Bi2HfO2(O2)Se (space group Pc) by r2SCAN+rVV10 → calculated energy band gap 0.00 eV
samarium aluminate perovskite by HSE06 hybrid DFT (remark: 4f levels left out) → calculated energy band gap 6.37 eV
monoclinic CrTiF5 (space group C2/c, monoclinic) by r2SCAN+U+rVV10 → calculated energy band gap 2.00 eV
pyrite-type manganese ditelluride by HSE06 hybrid DFT → calculated energy band gap 0.62 eV